Computed values

* near-interface V_O at the 4H-SiC(0001)/Al$_2$O$_3$ interface, depth 0.8 Å from interface 1 into amorphous Al$_2$O$_3$, 4H-SiC Si face (0001): HISS (remark: one site in one model; one charge is only metastable; the glass itself may hold the carrier; includes a wider rearrangement of the stack; the same calculation in HSE06 missed its lab check) transition level above valence band of 4H-SiC (0/-2) 3.97 eV
* reaction Ti(CH3CH(CH2)O)* → Ti* + CH3CH(CH2)O* on Si/Ti-terminated C54-TiSi2(131) (axes a < b < c): r2SCAN+rVV10//rev-vdW-DF2 (remark: this method puts whole depositions too far uphill) reaction energy (each species adsorbed separately) 0.52 eV
* amorphous Ga-Zn oxide (Ga:Zn = 2:1), O atom (bonded to 3 Ga; 3.05 Å from the defect) at interstitial H (charge -1; as a hydroxyl; nearest metals Ga at 2.4 Å, Ga at 2.5 Å, Ga at 2.6 Å, Ga at 2.8 Å and Zn at 3.0 Å): DFT (r2SCAN) (remark: such values missed their lab check; a learned potential made the glass; metals trap two of the electrons; includes a lasting rearrangement of the glass) quadrupole coupling C_Q of ¹⁷O 5.99 MHz, field-gradient asymmetry η 0.34
* first intermediate in the aqueous cleavage of the Si-Si bond of SiH(SiH3)(OH)-SiH3 (a cluster model of silicon) by water (helped by NH3), 3 further explicit waters, etchant at 1 mol/L, associative path; at this point: adduct: B3LYP-D4/C-PCM Si-Si distance (bond to the leaving group) 2.355 Å
* amorphous In-Ga-Zn oxide (In:Ga:Zn = 1:3:6), In atom (bonded to 5 O at 2.11 to 2.21 Å), defect-free, quenched sample 8: r2SCAN with semicore states (remark: such values missed their lab check, which had only other elements; a learned potential made the glass) quadrupole coupling C_Q of ¹¹⁵In 257 MHz
* Mo(C$_6$H$_6$)$_2$(ads) on Mo(111): optB88-vdW//rev-vdW-DF2 (remark: the same calculation in rev-vdW-DF2 missed its lab check on binding energies) harmonic free energy of adsorption at 10 Pa (200 °C) -0.19 eV, harmonic free energy of adsorption at 10 Pa (300 °C) 0.07 eV
* monolayer of Al$_2$S$_2$Se adopting the α-In$_2$Se$_3$ structure, layer sequence Se–Al–S–Al–S from top to bottom, the polar form is the one with its fourfold metal below, uniform polarization reversal at fixed lattice, at the transition state: r2SCAN+rVV10 (remark: not checked against measurements) shortest Al-S distance (Al with 6 neighbors) 2.29 Å, longest Al-S distance (Al with 6 neighbors) 3.14 Å, shortest Al-Se distance (Al with 6 neighbors) 2.39 Å, longest Al-Se distance (Al with 6 neighbors) 2.44 Å
* SnH$_3$(CH$_3$) + AlH$_3$ → SnH$_4$ + AlH$_2$(CH$_3$) TS (ligand exchange, gas phase), singlet PES: ωB97X-D3(BJ) Al-C distance (forming bond) 2.10 Å, Al-C Mayer bond order (forming bond) 0.66
* cubic Y2O3 (Ia-3), Fe on Y's site, on the Y site with 6 O neighbours at a mean 2.28 Å, net spin 4 μB at charge -1 and 3 μB at charge -2, in a metastable form at charge -1: DD-r2SCAN (remark: a lower electronic state was found; the host also self-traps holes; such values missed their lab check) vertical emission energy if radiative (hole capture at charge -2) 4.64 eV
* amorphous In-Ga-O with In:Ga = 1:5, O atom (bonded to 3 Ga; 3.12 Å from the defect) at an O vacancy (charge 0; the missing O was bonded to 3 Ga; nearest metals Ga at 1.5 Å, Ga at 1.6 Å, Ga at 2.1 Å, Ga at 3.3 Å and Ga at 3.4 Å): HSE06 on r2SCAN geometries (remark: such values missed their lab check; a learned potential made the glass) quadrupole coupling C_Q of ¹⁷O 5.61 MHz
* gas-phase insertion Mo((CH3)3CN)2Cl2 + SiH2 → Mo((CH3)3CN)2(SiH2Cl)Cl: ωB97X-D3(BJ) Mo-Cl distance (broken bond, in the product) 3.74 Å, Mo-Cl Mayer bond order (broken bond, in the product) 0.04, Mo-Si distance (new bond in the product) 2.48 Å, Mo-Si Mayer bond order (new bond in the product) 0.93, Si-Cl distance (new bond in the product) 2.08 Å, Si-Cl Mayer bond order (new bond in the product) 1.06
* reaction SiH$_2$(SiH$_3$)-SiH$_3$ + OH⁻ (Si-Si cleavage, aqueous, Si cluster model), 6 additional explicit water molecules, 1 M etchant, associative mechanism: r2SCAN-D4/SMD//B3LYP-D4 (remark: this method missed its lab check) Gibbs energy barrier at 25 °C (largest rise from the reactants or any minimum reached first) 62.1 kJ/mol, log10 of the Eyring rate per bond in s⁻¹ (25 °C, 1 mol/L of etchant) 1.9